Computed values

1. CuFe2(AsO4)2(OH)2 (P-1): r2SCAN+U ΔEf -1.41 eV/atom
2. monoclinic Cu5Ge2S7 (C2, #5): PBE ΔEf -0.34 eV/atom
3. rhombohedral ZrNaSe2 (R-3m, #166): r2SCAN+rVV10 ΔEf -1.54 eV/atom
4. orthorhombic NbThLuO6 (Imm2, #44): r²SCAN ΔEf -3.48 eV/atom